When an adlayer of Cp on Mo(111) (1.2 nm² cell) is calculated with RPBE//rev-vdW-DF2 (remark: not checked against measurements; a forced packing, past saturation), the mean formation energy per adsorbate (5.0 per nm², against CH4(g) and H2(g)) is 6.83 eV and the mean formation energy per adsorbate (5.8 per nm², against CH4(g) and H2(g)) is 11.12 eV.
We ran r2SCAN+rVV10//rev-vdW-DF2 on SiCl/Cu(111) (0.9 nm² cell) (remark: at best metastable in rev-vdW-DF2) and found that its mean formation energy per adsorbate (7.8 per nm², against SiH4(g), HCl(g) and H2(g)) is -1.35 eV and its mean formation energy per adsorbate (8.9 per nm², against SiH4(g), HCl(g) and H2(g)) is -1.25 eV.